Calculations on the (010) surface of RuIrO4 (space group Cmmm) (12.6 Å film) with vdW-DF2 yield a workfunction of 6.35 eV. With BEEF-vdW, we obtain for the (010) facet of Y6PdCu5 (space group Cmmm, no. 65) (21.8 Å thick layer) a workfunction of 3.37 eV. With DFT-PBEsol, we obtain for the (010) facet of ordered CaGa1.5Al0.5 (space group Cm, no. 8) (4.5 Å thick layer) a workfunction of 3.77 eV. Calculations on the (0001) surface of HfGe2 (space group P6222) (16.3 Å film) with DFT-r2SCAN yield a workfunction of 3.81 eV. With vdW-DF-cx, we obtain for the (10-11) facet of β-ditantalum nitride (13.4 Å thick layer) a workfunction of 3.10 eV. With DFT-r2SCAN, we obtain for the (10-11) facet of MgPd3Au3 (space group P63/m, no. 176) (7.6 Å thick layer) a workfunction of 4.51 eV. Calculations on the (10-10) surface of YbAuIn (space group P-62m) (20.2 Å film) with EV93 yield a workfunction of 2.79 eV. With DFT-HSE06, we obtain for the (100) surface of Y4Ru3Ni (space group I4/mmm) (11.9 Å film) a workfunction of 3.48 eV. With DFT-HSE06, we obtain for the (010) facet of CuInGa3 (space group P21/m, no. 11) (7.8 Å thick layer) a workfunction of 4.24 eV. Calculations on a slab model of the (10-10) surface of SrMgAg2Ga2 (approx. thickness 12 Å, Zn instead of the outermost Ag) with DFT-r2SCAN (remark: doubtful) yield a workfunction of 4.20 eV. Calculations on the (100) facet of Au3Ag2In (space group Pmmn, no. 59) (4.8 Å thick layer) with HISS (remark: doubtful) yield a workfunction of 4.61 eV. Calculations on the (100) facet of NbRhNi2 (space group Pmmn, no. 59) (8.5 Å thick layer) with SOGGA yield a workfunction of 5.00 eV. Calculations on a slab model of the (100) surface of YNi2Sb2 (thickness: approx. 9 Å, indexing: ordered cell, substitution: Cu for outermost Ni) with DFT-r2SCAN yield a workfunction of 4.29 eV. With HSEsol, we obtain for the (0001) facet of tricopper silicide (space group P63/mmc, no. 194) (4.1 Å thick layer) a workfunction of 4.74 eV. Calculations on the (10-11) surface of LaC8 (space group P6/mmm) (6.3 Å film) with DFT-r2SCAN yield a workfunction of 1.86 eV. Calculations on the (11-20) facet of TaVB4 (space group P6/mmm, no. 191) (7.6 Å thick layer) with DFT-r2SCAN yield a workfunction of 4.94 eV.